Computed values

We ran VASP (PBEsol, Makov-Payne) on fourfold F beside Ti in ZrO2 at Δμ(O) = −2 eV (remark: Fermi level 2 eV below the conduction edge) and found that its formation energy E_f is -0.162 eV.
When 10^20.5 cm⁻³ Cd-doped CuInSe₂ from growth at 900 °C, Cu share 1 and anion share 1 is calculated with VASP (PBEsol with hybrid band edges), the log10 p (cm^-3) is 17.71 and the supersaturation in energy terms is -0.343 eV.
When CsNaBe₂P₂ [P3̄m1, no. 164] is calculated with BEEF-vdW, the net spin moment is 0.00 μB/atom.
We ran r²SCAN+rVV10 on BeB2C2 [Pmmn] and found that its mass density is 2.34 g/cc, its energy relative to competing phases is 4 meV per atom and its E_coh is 6.53 eV/atom.